When ordered W$_{0.5}$Mo$_{0.5}$S$_2$ (No. 164) is calculated with HSE06 with spin–orbit coupling, the Seebeck coefficient α at 900 K without doping is -86 uV/K.

When Ba$_3$CrO$_6$ (No. 36) is calculated with r2SCAN with spin–orbit coupling (remark: The undoped crystal's own electrons and holes change the coefficient by 10 μV/K or more up to 10¹⁸ per cm³ at 600 K and up to 10¹⁹ at 900 K, and the second set's often at heavier doping and lower temperature too. Those values hang on the gap, and on giving electrons and holes the same relaxation time. r2SCAN usually makes a gap too narrow. HSE06 gives these bands a gap of 1.86 eV), the Seebeck coefficient α at 600 K without doping is 703 uV/K and the Seebeck coefficient α at 900 K without doping is 495 uV/K.

When YRhGe$_2$ (No. 71) is calculated with r2SCAN with spin–orbit coupling (remark: The undoped crystal's own electrons and holes change the coefficient by 10 μV/K or more up to 10²¹ per cm³ at 300 K, up to 10²¹ at 600 K and up to 10²¹ at 900 K, and the second set's often at heavier doping and lower temperature too. Those values, of which some even have their sign reversed, hang on the overlap, and on giving electrons and holes the same relaxation time), the intrinsic Seebeck coefficient along the a axis at 300 K is 2 uV/K, the intrinsic Seebeck coefficient along the a axis at 600 K is 3 uV/K, the intrinsic Seebeck coefficient along the a axis at 900 K is 2 uV/K, the Seebeck tensor component S$_{bb}$ at 300 K without doping is -25 uV/K, the Seebeck tensor component S$_{bb}$ at 600 K without doping is -41 uV/K and the Seebeck tensor component S$_{bb}$ at 900 K without doping is -44 uV/K.

When TiP$_2$S$_6$ (No. 43) is calculated with r2SCAN with spin–orbit coupling, the intrinsic Seebeck coefficient along the a axis at 900 K is 774 uV/K, the Seebeck tensor component S$_{bb}$ at 900 K without doping is 623 uV/K and the intrinsic c-axis thermopower at 900 K is 387 uV/K.

We ran r2SCAN with spin–orbit coupling on Pd2As (Cmc21) (remark: The undoped crystal's own electrons and holes change the coefficient by 10 μV/K or more up to 10²¹ per cm³ at 300 K, up to 10²¹ at 600 K and up to 10²¹ at 900 K, and the second set's often at heavier doping and lower temperature too. Those values, of which some even have their sign reversed, hang on the overlap, and on giving electrons and holes the same relaxation time. r2SCAN can close a real gap. HSE06 gives these bands no gap) and found that its Seebeck coefficient α at 300 K without doping is -8 uV/K, its Seebeck coefficient α at 600 K without doping is -4 uV/K and its Seebeck coefficient α at 900 K without doping is 0 uV/K.

We ran r2SCAN with spin–orbit coupling on Ba$_3$Si$_2$P$_4$ (No. 15) (remark: The undoped crystal's own electrons and holes change the coefficient by 10 μV/K or more up to 10¹⁹ per cm³ at 900 K, and the second set's often at heavier doping and lower temperature too. Those values, of which some even have their sign reversed, hang on the gap, and on giving electrons and holes the same relaxation time. r2SCAN usually makes a gap too narrow. HSE06 gives these bands a gap of 1.24 eV) and found that its intrinsic S(600 K) along the σ$_{max}$ axis is -643 uV/K, its intrinsic S(900 K) along the σ$_{max}$ axis is -474 uV/K, its zero-doping Seebeck coefficient at 600 K in the second most conductive principal direction is -416 uV/K, its zero-doping Seebeck coefficient at 900 K in the second most conductive principal direction is -340 uV/K, its Seebeck coefficient S of the undoped material at 600 K along the principal axis of lowest conductivity is -53 uV/K and its Seebeck coefficient S of the undoped material at 900 K along the principal axis of lowest conductivity is -163 uV/K.

When SrYAuTe3 (P21/m) is calculated with r2SCAN with spin–orbit coupling (remark: The undoped crystal's own electrons and holes change the coefficient by 10 μV/K or more up to 10¹⁸ per cm³ at 600 K and up to 10¹⁹ at 900 K, and the second set's often at heavier doping and lower temperature too. Those values hang on the gap, and on giving electrons and holes the same relaxation time. r2SCAN usually makes a gap too narrow. HSE06 gives these bands a gap of 0.79 eV), the intrinsic S(300 K) along the σ$_{max}$ axis is 348 uV/K, the intrinsic S(600 K) along the σ$_{max}$ axis is 167 uV/K, the intrinsic S(900 K) along the σ$_{max}$ axis is 94 uV/K, the zero-doping Seebeck coefficient at 300 K in the second most conductive principal direction is -580 uV/K, the zero-doping Seebeck coefficient at 600 K in the second most conductive principal direction is -380 uV/K and the zero-doping Seebeck coefficient at 900 K in the second most conductive principal direction is -315 uV/K.

When pyrite-type PtP2 (Pa-3) is calculated with HSE06 with spin–orbit coupling, the Seebeck coefficient α at 900 K without doping is 648 uV/K.